DFT results

r2SCAN run on AuAl (P4/nmm, tetragonal), (001) slab, 21.0 Å film finished: electronic DOS in a window of about ±0.2 eV centered on the Fermi energy = 0.241 states/eV per atom
r2SCAN+D3(BJ)-ATM run on Y4N2STe2 (C2/m, monoclinic), neutral H_i defect, 27-atom cell (remark: doubtful) finished: net spin magnetization integrated over the cell = 0.169 Bohr magnetons, max. atomic spin moment m_s = 0.010 Bohr magnetons
PBEsol+SOC run on MgPtZn (F-43m) (remark: doubtful) finished: electronic DOS in a window of about ±0.4 eV centered on the Fermi energy = 0.332 states/eV per atom
HSE12 run on Mg2VI6 (P-31m, trigonal), atomically thin sheet, 1 layer finished: CBM depth below vacuum = 2.3 eV
HSE06+D3(BJ) run on TiMoSe4 (Cm, monoclinic), neutral Mo_Ti defect, 36-atom cell finished: electronic DOS in a window of about ±0.4 eV centered on the Fermi energy = 0.320 states/eV per atom
PBEsol run on Sc2PtPdGa4, (010)-cut slab, about 8 Å thick (on the ordered crystal's own axes) finished: electronic DOS in a window of about ±0.2 eV centered on the Fermi energy = 0.532 states/eV per atom
HSE06 run on Ti5Ge3 (P6_3/mcm, hexagonal), Ta_Ge defect, 1 in 12 finished: substitution energy = 3.5 eV
r2SCAN+rVV10 run on HfSnPt2S8 (P1, triclinic), neutral S_Pt defect (site 2 of 2), 24-atom cell finished: theoretical maximum gap around the Fermi energy = 0.902 eV, theoretical gap between the highest occupied and lowest unoccupied levels = 0.902 eV
MACE-MPA-0 (machine-learned potential) run on ordered InAs0.8Sb0.2 (I-4, tetragonal) finished: volume = 31 Å³ per atom
r2SCAN run on Fe2Co2PtNi7 (P4/mmm, tetragonal), Ag_Pt defect, 1 in 4 finished: substitution energy = 1.1 eV
PBEsol run on MgZr2N3 (Pnma, orthorhombic), (001) slab, 9.5 Å film finished: electronic DOS in a window of about ±0.2 eV centered on the Fermi energy = 0.263 states/eV per atom
WC run on ZrTiPt2Pd4 (P4/mmm) finished: theoretical energy gap = 0.0 eV
r2SCAN+rVV10 run on MoNiSi (Pnma, orthorhombic), (100) slab, 8.9 Å film (remark: doubtful: it includes the strain energy of another functional's geometry) finished: surface formation energy = 3.3 J/m^2
SevenNet-0 (machine-learned potential) run on ordered MgHf0.5Ti1.5O5 (Cm, monoclinic) finished: incompressibility = 152 GPa
PBEsol run on NiTa2O6 (P42/mnm), Bi substituting for Ta, 1 in 8 finished: substitution energy = 7.4 eV
BEEF-vdW run on cubic perovskite SrTiO3, C_O defect, 1 in 24 finished: net spin magnetization integrated over the cell = 2 Bohr magnetons, max. atomic spin moment m_s = 0.688 Bohr magnetons